Ru2IrO7 (P21212) | r²SCAN+rVV10 | magnetic moment per atom: 0.00 μ_B/atom
FeIr8 (I4/mmm) | DFT (r2SCAN) | magnetic moment per atom: 0.20 μ_B/atom
BiTi2O6 (No. 162) | r²SCAN+rVV10 | magnetic moment per atom: 0.00 μ_B/atom
Ag3Sn5Bi2 (No. 123) | r²SCAN+rVV10 | magnetic moment per atom: 0.00 μ_B/atom
Sb2SeBr (No. 166) | r²SCAN+D4 | magnetic moment per atom: 0.00 μ_B/atom
Rb3Li4TlCo6W4O22 (No. 1) | r²SCAN+U | magnetic moment per atom: 0.00 μ_B/atom
Mg3ScN3 (No. 46) | DFT (r2SCAN) | magnetic moment per atom: 0.00 μ_B/atom
ScBP2 (No. 122) | DFT (r2SCAN) | magnetic moment per atom: 0.00 μ_B/atom
ZrSe2 (No. 59) | r²SCAN+rVV10 | magnetic moment per atom: 0.00 μ_B/atom
BaCaSn2Sb4 (No. 11) | DFT (r2SCAN) | magnetic moment per atom: 0.00 μ_B/atom
Hf2SnO5 (No. 14) | r²SCAN+rVV10 | magnetic moment per atom: 0.00 μ_B/atom
P3N5 (No. 147) | r²SCAN+rVV10 | magnetic moment per atom: 0.00 μ_B/atom
HfNbMn3Zn (No. 186) | DFT (r2SCAN) | magnetic moment per atom: 0.00 μ_B/atom
YGeO3 (No. 14) | DFT (r2SCAN) | magnetic moment per atom: 0.00 μ_B/atom
Zn3HfPN5 (Cc) | r²SCAN+rVV10 | magnetic moment per atom: 0.00 μ_B/atom
Cu4(SO4)Te (No. 2) | r²SCAN+rVV10 (remark: the magnetic order is undecided) | magnetic moment per atom: 0.05 μ_B/atom
Ba2GeSiP4 (No. 1) | DFT (r2SCAN) | magnetic moment per atom: 0.00 μ_B/atom
InGe3N5 (No. 187) | DFT (r2SCAN) | magnetic moment per atom: 0.00 μ_B/atom
VWCu2 (No. 11) | DFT (r2SCAN) (remark: the magnetic order is undecided) | magnetic moment per atom: 0.04 μ_B/atom
BaAlSn3 (No. 12) | DFT (r2SCAN) | magnetic moment per atom: 0.00 μ_B/atom
Co3WN5 (No. 139) | DFT (r2SCAN) (remark: the magnetic order is undecided) | magnetic moment per atom: 0.00 μ_B/atom
Cu2ZnAs2 (No. 139) | r²SCAN+rVV10 | magnetic moment per atom: 0.00 μ_B/atom
AuGeNbO5 (No. 2) | DFT (r2SCAN) | magnetic moment per atom: 0.00 μ_B/atom
CaLaW2O7 (No. 15) | r²SCAN+U | magnetic moment per atom: 0.27 μ_B/atom